Calculated properties

Crystal & Space group & Case & Theory & E_vac − EF [eV] \\
\hline
ordered Sn0.5Ge0.25Si0.25 & - & slab cut parallel to the (010) plane, roughly 8 angstroms thick, using the ordered phase's crystallographic axes, outermost germanium atoms replaced by arsenic & DFT-PBEsol & 4.4 \\
rocksalt yttrium monosulfide & No. 225 & (001) facet, 8.3 Å thick layer & DFT-PBE & 2.4 \\